First-principles data

Calculations on β-cadmium indium selenide (I-4, #82) with the study of doping limits (r2SCAN+rVV10, against HSE06's band edges) yield a p-type doping limit above the VBM of 0.82 eV and an n-type dopability limit below the conduction-band minimum (CBM) of -0.27 eV.

Calculations on MnIBr (P2221) with r2SCAN+rVV10 yield an E_form of -0.95 eV/atom.

Calculations on TlPb2O2Cl3 (C2/m) with r2SCAN+rVV10 (remark: without LO-TO splitting) yield a maximum zone-center phonon frequency (no LO-TO splitting) of 573 cm^-1.

Calculations on SrZnSnS4 (I-4) with r2SCAN yield a mass per unit volume of 3.70 g/cc, an energy above the convex hull of competing phases of 40 meV/atom and a cohesive energy (E_coh) of 3.79 eV/atom. As measured, SrZnSnS4 (orthorhombic, Fdd2) has a density of 3.854 g/cm³ (calculated from X-ray cell).

With r2SCAN, we obtain for potassium molybdate (Pna2_1, #33) a mass per unit volume of 3.03 g/cc, an energy above the convex hull of competing phases of 12 meV/atom and a cohesive energy (E_coh) of 4.94 eV/atom. Experiment gives K2MoO4 (monoclinic, C2/m) a density of 3.105 g/cm³ (X-ray powder diffraction).

Calculations on arsenic-doped WSe2 with a dopant concentration of 10^17.1 cm⁻³, annealed at 425 °C after growth at 600 °C, an anion share of 0 and a hydrogen partial pressure of 10^−3.5 bar with VASP (PBEsol with hybrid band edges) yield a log₁₀ of the valence-band hole concentration in cm⁻³ of 16.44, an acceptor ionization energy of 0.189 eV, a decimal logarithm of the solubility in atoms per cubic centimetre of 18.29 and a solute supersaturation Δμ of -0.368 eV.

Calculations on Pb3Ta2Nb2O13 (Pmma, #51) with r2SCAN yield an E_form of -2.57 eV/atom.

With the study of a molecule's splitting in DFT (r2SCAN, on a path from the gas that only a learned potential relaxed), we obtain for the (10-13) face of Ti4GeN3 (P6_3/mmc, #194) (remark: on the TiGeN side of (10−13)) a ΔE‡_diss from H2(g) (r²SCAN) of 0.00 eV.